Calculated properties

ZrCl3 (P6_3/mcm), point defect Hf_Zr, site fraction 1/6; r2SCAN+D3(BJ); unit-cell parameter a: 6.338 Å; cell length c: 5.993 Å; doped-site bond distance d_avg, averaged over the 6 nearest neighbours: 2.501 Å; change in cell volume per atom: -0.460 %
TiWCP (R3m), point defect Cl_P, site fraction 1/7; PBEsol; unit-cell parameter a: 3.140 Å; cell length c: 17.67 Å; doped-site bond distance d_avg, averaged over the 6 nearest neighbours: 2.665 Å; change in cell volume per atom: 1.022 %
InCu7O4 (C2/m); r2SCAN; unit-cell parameter a: 6.352 Å; length of lattice vector b: 5.981 Å; cell length c: 9.123 Å
Bi3SbTe6 (Cm); PBE+D3(BJ); unit-cell parameter a: 20.29 Å; length of lattice vector b: 4.357 Å; cell length c: 7.553 Å; mass per unit volume: 7.590 g/cm³; ⟨dNN⟩: 3.068 Å; lattice angle β of the conventional cell: 97.10 deg